DFT results

| formula | space group | case | functional | remark | result |
|---|---|---|---|---|---|
| cubic perovskite F$_{3}$KMg | - | neutral vacancy on the F sublattice, 35-atom cell | PBEsol | - | net spin moment of the cell 1 μB; largest spin moment on one atom 0.040 μB |
| Ge$_{4}$Pb$_{2}$SiSn | Amm2, no. 38 | neutral vacancy on the Si sublattice, 32-atom cell | LDA | - | density of states within about 0.4 eV of the Fermi level 0.373 states/eV per atom |
| AsBeNa | P6$_{3}$/mmc, no. 194 | (11-20) surface, 9.6 Å film | PET-OMAD-S (machine-learned potential) | - | surface energy 0.91 J/m2 |
| MoS$_{2}$ | - | Fe substituting for Mo in a sheet, 1 in 12 | PBEsol | - | substitution energy 3.12 eV |
| Si$_{7}$Sn | P-43m, no. 215 | - | BLYP | - | volume 23.1 Å³/atom |
| γ-InSe | R3m | - | PBE+D3(BJ) | - | volume 29.3 Å³/atom |
| Al$_{3}$N$_{6}$Sc$_{2}$Y | P2/m, no. 10 | - | HSE06 | - | computed band gap 1.86 eV |
| Mg$_{2}$Zn | P-62m, no. 189 | (10-10) surface, 18.5 Å film | PBE | - | mean distance to the nearest neighbour 2.861 Å; distance between the film's outermost nuclei 17.17 Å; shortest distance between two atoms 2.724 Å |
| Ba$_{3}$KRbSr$_{3}$ | Pm, no. 6 | - | PBEsol | - | volume 60.0 Å³/atom |
| MgNiO2 | R-3m | (10-10) surface, 5.2 Å film | PBE | - | mean distance to the nearest neighbour 1.957 Å; distance between the film's outermost nuclei 5.807 Å; shortest distance between two atoms 1.897 Å |
| Sc2AlN3 | C2/m | - | PBEsol | - | hole mass (harmonic mean over directions) 0.306 m_e |
| TiSnS2Se2 | P3m1 | neutral Cu interstitial, 24-atom cell, from the pure elements | vdW-DF | doubtful: it includes the strain energy of another functional's geometry | defect formation energy 0.46 eV |
| GeO$_{4}$Sn | Cmmm, no. 65 | (010) surface, 13.1 Å film | LDA | - | computed smallest direct gap 0.968 eV |
| CGe$_{2}$Si$_{2}$Sn | I-4m2, no. 119 | (100) surface, 3.7 Å film | PBEsol | doubtful | density of states within about 0.2 eV of the Fermi level 0.100 states/eV per atom |
| BiSbSeTe2 | R3m | sheet, 2 layers | LAK | doubtful | ionization energy 4.90 eV |
| CaO$_{4}$W | I4$_{1}$/a, no. 88 | (001) surface, 5.8 Å film | PBE | - | ionization energy 7.53 eV |